Computed values

| Crystal | Case | Functional | Remark | Surface energy γ [J/m²] |
|---|---|---|---|---|
| orthorhombic tungsten phosphide(001) slab | 12.5 Å thick | vdW-DF-cx | doubtful: it includes the strain energy of another functional's geometry | 2.67 |